First-principles data

HSE06+D3(BJ) run on TaNb2WSe8 (space group Imm2, No. 44), neutral Vac_Se defect (site 2 of 4), 24-atom supercell (remark: doubtful: the cell's symmetry or starting geometry may have kept it from a lower structure) finished: N(E) within ~0.4 eV of E_F = 0.305 states/eV per atom
PBEsol+D3(BJ) run on Hg3Zn4Te7 (space group P1, No. 1), Cd_Hg defect (site 1 of 3), 1/6 substitution (remark: doubtful: it includes the strain energy of another functional's geometry) finished: substitution energy E_sub = -0.38 eV
HSE06 run on LaPtAuGa2 (space group P4/nmm, No. 129), (110) face, 8.7 Å slab (remark: doubtful: it includes the strain energy of another functional's geometry) finished: surface energy per unit area = 1.17 J/m^2
HSE06 run on Ga4Al2N3AsP2 (space group R3, No. 146) finished: N(E) within ~0.4 eV of E_F = 0.047 states/eV per atom